Simulation summary

According to rVV10, intermetallic Fe₇Ni₂ in No. 164 has a mean density of states in a window of roughly ±0.2 eV centred on E_F of 1.163 states/eV per atom, a DOS spin polarization near E_F of -67.54 %, a polycrystalline shear modulus in the Voigt-Reuss-Hill approximation of 72.41 GPa, a VRH Young's modulus of 191.0 GPa, a single-crystal elastic constant C11 of 306.6 GPa and a single-crystal elastic constant C12 of 130.0 GPa. According to DFT (r2SCAN), InGaMgO₄ (indium gallium magnesium oxide) in No. 160 (under biaxial strain of +1.6% in the (0001) plane) has a m_e* of 0.26 m_0. At the vdW-DF3-opt1 level, intermetallic Mg₃VRh₄ in No. 166 shows a mean density of states in a window of roughly ±0.2 eV centred on E_F of 0.446 states/eV per atom. At the hybrid DFT (HSE06) level, V₄GaC₂As in No. 187 shows a calculated band gap of 0.00 eV. At the TASK level, Sc₂Sb₄O₈BrCl in No. 139 shows a hole eff. mass (directional harmonic avg.) of 0.721 m_0. At the rev-vdW-DF2 level, C4H6N10 in P21/c shows a calculated band gap of 1.50 eV. According to hybrid DFT (HSE06), In₂O₃ (indium oxide) in No. 12 has a calculated band gap of 2.48 eV. In the lab, In2O3 (cubic bixbyite, Ia-3) shows a band gap of 2.9 eV (indirect). According to revM11, AuFeClBr₃ in No. 1 has a maximum spin magnetic moment on a single atom of 4.008 μB. At the rVV10 level, MoSe₃ (molybdenum selenide) in No. 63 shows a calculated density of 5.433 g/cc, an avg. NN distance r_NN of 2.421 Å, an a-axis length of 4.867 Å, a unit-cell edge length b of 16.89 Å, a length of lattice vector c of 4.950 Å and a mean radius of the first coordination shell around the selenium site of 2.505 Å. At the PET-OMat-S (machine-learned potential) level, intermetallic MoNi₅Al₄ in No. 123 (under biaxial strain of +1.5% in the (001) plane) shows an E_strained − E_unstrained of 1.878 meV per atom and an average in-plane normal stress (+ tensile, − compressive) of 1.645 GPa. At the r2SCAN+D3(BJ) level, In₂Al₂STe₃ in No. 156 (under biaxial strain of +1% in the (0001) plane) shows a m_e* of 0.19 m_0. At the DFT (r2SCAN) level, intermetallic MnFe₂Ni₈ in No. 12 (remark: doubtful: it includes the strain energy of another functional's geometry) shows a ΔE_f of -0.10 eV atom⁻¹.